DFT results

r2SCAN meta-GGA gives InGaAl₂N₄ (space group #156) a lowest zone-center optical phonon frequency (negative if imaginary) of 85.14 cm^-1, a Tr(κL)/3 at room temperature of 87.89 W m⁻¹ K⁻¹, a lattice thermal conductivity perpendicular to the c axis at room temperature of 107.9 W m⁻¹ K⁻¹, a phonon thermal conductivity along the c-axis at room temperature of 47.80 W m⁻¹ K⁻¹ and a lattice thermal conductivity (κxx + κyy + κzz)/3 at room temperature with one isotope per element of 91.44 W m⁻¹ K⁻¹.
DFT (PBEsol) predicts that Fe3PtB2 (space group Fmm2) (on the lattice of Fe3NiB2) has a lowest zone-center optical phonon frequency (negative if imaginary) of 93.39 cm^-1.
r2SCAN meta-GGA gives KHg₂AlS₄ (space group #23) (at p = 1 GPa) a lowest zone-center optical phonon frequency (negative if imaginary) of 40.45 cm^-1, a mean high-frequency relative permittivity of 5.167 and a long-wavelength refractive index n∞ averaged over polarisation directions of 2.273.
PET-OMat-S+D3(BJ) (machine-learned potential) gives In₃AlP₃Sb (space group #25) (+3% (100) biaxial strain, out-of-plane dimension fixed) a lowest zone-center optical phonon frequency (negative if imaginary) of 60.36 cm^-1.
PET-MAD-S 1.6+D3(BJ) (machine-learned potential) predicts that BTe (space group P-3m1) has a lowest zone-center optical phonon frequency (negative if imaginary) of 92.37 cm^-1.
DFT (PBEsol) gives wolframite-type InVO₄ a lowest zone-center optical phonon frequency (negative if imaginary) of 87.94 cm^-1, a Tr(κL)/3 at room temperature of 4.577 W m⁻¹ K⁻¹ and a lattice thermal conductivity (κxx + κyy + κzz)/3 at room temperature with one isotope per element of 4.580 W m⁻¹ K⁻¹.
r2SCAN meta-GGA gives HfTiAg (space group #129) a lowest zone-center optical phonon frequency (negative if imaginary) of 73.00 cm^-1.
r2SCAN meta-GGA gives Na2ZnSnSTe3 (space group Cm) a lowest zone-center optical phonon frequency (negative if imaginary) of 39.51 cm^-1.
DFT (PBEsol) gives MgTe2 (space group Pnnm) a lowest zone-center optical phonon frequency (negative if imaginary) of 26.93 cm^-1.
DFT (PBEsol) gives GeCO2Cl (space group C2/m) a lowest zone-center optical phonon frequency (negative if imaginary) of 44.97 cm^-1, a mean high-frequency relative permittivity of 3.565 and a long-wavelength refractive index n∞ averaged over polarisation directions of 1.888.
DFT (PBEsol) predicts that MnP-type NiSi (under uniaxial strain of +1% in the [100] direction) has a lowest zone-center optical phonon frequency (negative if imaginary) of 159.4 cm^-1.
MACE-MPA-0 (machine-learned potential) predicts that BaPO₃ (space group #12) has a lowest zone-center optical phonon frequency (negative if imaginary) of -290.4 cm^-1.
DFT (PBEsol) gives Ti₆IrBi (space group #200) (+1.5% (001) biaxial strain, out-of-plane dimension fixed) a lowest zone-center optical phonon frequency (negative if imaginary) of 90.09 cm^-1.
r2SCAN meta-GGA gives SrN₃Cl (space group #11) a lowest zone-center optical phonon frequency (negative if imaginary) of 81.61 cm^-1, a mean high-frequency relative permittivity of 3.058 and a long-wavelength refractive index n∞ averaged over polarisation directions of 1.749.
r2SCAN meta-GGA predicts that In₂Ga₂AlSb₅ (space group #160) has a lowest zone-center optical phonon frequency (negative if imaginary) of 28.59 cm^-1.
DFT (PBEsol) predicts that Ni₂AuAg (space group #225) has a lowest zone-center optical phonon frequency (negative if imaginary) of 138.3 cm^-1.
vdW-DF3-opt2 predicts that GaAl₃N₃P (space group #38) has a lowest zone-center optical phonon frequency (negative if imaginary) of 96.41 cm^-1.
r2SCAN meta-GGA gives Ti₅VNiPd (space group #25) ((100) in-plane biaxial strain of +1.5%) a lowest zone-center optical phonon frequency (negative if imaginary) of 139.8 cm^-1.
DFT (PBEsol) gives ordered CdS₀.₈Se₀.₂ (space group #160) a lowest zone-center optical phonon frequency (negative if imaginary) of 26.41 cm^-1.
r2SCAN meta-GGA predicts that orthorhombic AgAlO₂ ([001]–[010] shear strain: +2.4%) has a lowest zone-center optical phonon frequency (negative if imaginary) of 49.07 cm^-1, a mean high-frequency relative permittivity of 3.857 and a long-wavelength refractive index n∞ averaged over polarisation directions of 1.964.
DFT (PBEsol) predicts that TaIr2B4 (space group Immm) has a lowest zone-center optical phonon frequency (negative if imaginary) of 73.17 cm^-1.
r2SCAN meta-GGA gives NiCo₃ (space group #221) a lowest zone-center optical phonon frequency (negative if imaginary) of 188.3 cm^-1.
r²SCAN+D3(BJ) gives pyrophyllite dehydroxylate (Al₂Si₄O₁₁) a lowest zone-center optical phonon frequency (negative if imaginary) of 80.76 cm^-1.
B3LYP gives KCoO₂ (space group #129) ((001) in-plane biaxial strain of -1%) (remark: not the ground state) a lowest zone-center optical phonon frequency (negative if imaginary) of 104.5 cm^-1.